First-principles data

Q: What does GGA-PBEsol give for v_Sc^0 (site 3 of 4) in YSc4In3N8 [Pm] (32-atom cell) (remark: doubtful: the moment doesn't fit the electron count, so bands are partly filled on this k-mesh)?
A: The net spin magnetisation per cell is 1.135 Bohr magnetons and the maximum local spin moment is 0.196 Bohr magnetons.

Task: estimate the optB88-vdW result for v_Sb^0 in K4Ag2SbBi [Amm2] (32-atom cell) (remark: doubtful).
Answer: net spin magnetisation per cell 0.236 Bohr magnetons and maximum local spin moment 0.007 Bohr magnetons

Q: What does DFT-LDA give for Br_Cl (site 1 of 2) in Na2PbMnCl6 [R3] (1 in 24)?
A: The net spin magnetisation per cell is 20 Bohr magnetons and the maximum local spin moment is 4.764 Bohr magnetons.

Q: What does r²SCAN give for Sb_S (site 1 of 6) in CdZn7S6Se2 [Cm] (1 in 12) (remark: doubtful: the moment doesn't fit the electron count, so bands are partly filled on this k-mesh)?
A: The net spin magnetisation per cell is 0.778 Bohr magnetons and the maximum local spin moment is 0.207 Bohr magnetons.

Task: estimate the SOGGA result for v_Ga^0 (site 2 of 2) in CdGa2Se2Te2 [P1] (35-atom cell).
Answer: net spin magnetisation per cell 0.999 Bohr magnetons and maximum local spin moment 0.262 Bohr magnetons

Q: What does HSE give for Sb_Au in CrMn2AuN [P2] (1 in 6)?
A: The net spin magnetisation per cell is 0.750 Bohr magnetons and the maximum local spin moment is 3.895 Bohr magnetons.

Q: What does r²SCAN give for Sr_Sc (site 2 of 2) in Y3ScO6 [R-3] (1 in 4)?
A: The net spin magnetisation per cell is 1 Bohr magnetons and the maximum local spin moment is 0.051 Bohr magnetons.

Q: What does PBEsol+D3 give for a neutral Li vacancy (6-fold site) in Li4CdP2 [R-3m] (28-atom cell) (remark: doubtful)?
A: The net spin magnetisation per cell is 0.235 Bohr magnetons and the maximum local spin moment is 0.050 Bohr magnetons.

Q: What does GGA-PBEsol give for Cr substituting for Y in Y2C3N6 [P-1] (1 in 6)?
A: The net spin magnetisation per cell is 2.999 Bohr magnetons and the maximum local spin moment is 2.788 Bohr magnetons.

Q: What does MS-B86bl give for Fe_Mn in B2 MnPd (1 in 16) (remark: doubtful)?
A: The net spin magnetisation per cell is 0.862 Bohr magnetons.

Q: What does N12 give for Ti substituting for In in InGaAlN3 [P63mc] (1 in 8) (remark: doubtful)?
A: The net spin magnetisation per cell is 0.125 Bohr magnetons and the maximum local spin moment is 0.095 Bohr magnetons.

Task: estimate the r²SCAN result for K_Sr (8-fold site) in Sr3Sc2O6 [I4/mmm] (1 in 9) (remark: doubtful: the moment doesn't fit the electron count, so bands are partly filled on this k-mesh).
Answer: net spin magnetisation per cell 0.878 Bohr magnetons and maximum local spin moment 0.078 Bohr magnetons

Task: estimate the GGA-PBEsol result for Ba_La (site 2 of 2) in NaLa2NbO6 [R3] (1 in 6).
Answer: net spin magnetisation per cell 0.997 Bohr magnetons and maximum local spin moment 0.117 Bohr magnetons

Q: What does r2SCAN+D3(BJ) give for v_F^0 in RaSnF6 [R-3] (24-atom cell)?
A: The net spin magnetisation per cell is 1 Bohr magnetons and the maximum local spin moment is 0.154 Bohr magnetons.

Task: estimate the r2SCAN+D3(BJ) result for Hg_In in β-indium(II) selenide [P6_3/mmc] (1 in 16) (remark: doubtful: the moment doesn't fit the electron count, so bands are partly filled on this k-mesh).
Answer: net spin magnetisation per cell 0.556 Bohr magnetons and maximum local spin moment 0.040 Bohr magnetons

Task: estimate the PBEsol+D3 result for As_Se (site 2 of 3) in Cs2La2SSe3 [P3m1] (16.7% As).
Answer: net spin magnetisation per cell 0.918 Bohr magnetons and maximum local spin moment 0.708 Bohr magnetons

Q: What does r²SCAN give for Sr_Y (6-fold site) in X2-yttrium monosilicate (1 in 8)?
A: The net spin magnetisation per cell is 1 Bohr magnetons and the maximum local spin moment is 0.463 Bohr magnetons.

Q: What does r²SCAN give for Ni_Ir (next to 10 Ir and 2 Mn) in MnIr8 [I4/mmm] (1 in 24) (remark: doubtful)?
A: The net spin magnetisation per cell is 3.593 Bohr magnetons.

Task: estimate the r²SCAN result for Br_O (next to 2 Al and 1 V) in aluminum orthovanadate [Pnc2] (1 in 16).
Answer: net spin magnetisation per cell 1 Bohr magnetons

Task: estimate the r2SCANh result for v_Ga^0 (site 1 of 4) in Ga4Se3S [Pmn2_1] (32-atom cell) (remark: doubtful).
Answer: net spin magnetisation per cell 0.500 Bohr magnetons and maximum local spin moment 0.055 Bohr magnetons

Task: estimate the GGA-PBEsol result for Ru substituting for Sn in SrSnO3 [Imma] (1 in 6).
Answer: net spin magnetisation per cell 2 Bohr magnetons and maximum local spin moment 1.185 Bohr magnetons

Task: estimate the vdW-DF result for N_O (site 3 of 3) in KLaTi2O6 [P4/mmm] (1 in 24).
Answer: net spin magnetisation per cell 1 Bohr magnetons and maximum local spin moment 0.673 Bohr magnetons

Q: What does r2SCAN50 give for N_O (3-fold site) in M-gadolinium orthoniobate (1 in 16) (remark: doubtful: the run may have ended in a false, metastable or unconverged electronic or spin state)?
A: The net spin magnetisation per cell is 29 Bohr magnetons.

Task: estimate the r²SCAN result for v_Cd^0 (site 2 of 3) in Cd2HgTe3 [P-4m2] (24-atom cell) (remark: doubtful).
Answer: net spin magnetisation per cell 0.296 Bohr magnetons and maximum local spin moment 0.044 Bohr magnetons

Q: What does r2SCAN+rVV10 give for Mn_Ti in cubic titanium(III) fluoride (1 in 8)?
A: The net spin magnetisation per cell is 11 Bohr magnetons and the maximum local spin moment is 4.361 Bohr magnetons.

Task: estimate the GGA-PBEsol result for Al substituting for Nb in Nb2O5 [P-1] (1 in 8) (remark: doubtful: it relaxed to a cell whose proportions differ from the given one's by over 8%).
Answer: net spin magnetisation per cell 2 Bohr magnetons and maximum local spin moment 0.966 Bohr magnetons

Q: What does GGA-PBEsol give for In substituting for Mg in Ca3MgO4 [Cmmm] (1 in 4) (remark: doubtful)?
A: The net spin magnetisation per cell is 0.112 Bohr magnetons and the maximum local spin moment is 0.028 Bohr magnetons.

Task: estimate the MS-PBEl result for Sb_Al in gamma′-trinickel aluminide (1 in 8) (remark: doubtful).
Answer: net spin magnetisation per cell 6.473 Bohr magnetons

Task: estimate the r2SCAN+D4 result for O substituting for N (site 3 of 3) in B3N2P [C222] (1 in 8).
Answer: net spin magnetisation per cell 1 Bohr magnetons and maximum local spin moment 0.125 Bohr magnetons

Task: estimate the rVV10 result for Au_Hg in montroydite (mercury oxide) (1 in 16).
Answer: net spin magnetisation per cell 1 Bohr magnetons and maximum local spin moment 0.321 Bohr magnetons

Q: What does vdW-DF-cx give for v_Bi^0 (site 1 of 2) in LiRuBi2O6 [R3] (30-atom cell) (remark: not the ground state; doubtful: the moment doesn't fit the electron count, so bands are partly filled on this k-mesh)?
A: The net spin magnetisation per cell is 3.886 Bohr magnetons and the maximum local spin moment is 1.013 Bohr magnetons.

Task: estimate the r2SCAN-L result for Br_S (site 1 of 3) in CZSiS [Pmn2_1] (1 in 16).
Answer: net spin magnetisation per cell 1 Bohr magnetons and maximum local spin moment 0.286 Bohr magnetons